First-principles data

Cu3Zn [I4/mmm], Ni-for-Cu substitution (site 2 of 2), 1 of 24 replaced by DFT (r2SCAN) -> density of electronic states g(E) within roughly 0.4 eV on either side of the Fermi level 0.285 states/eV per atom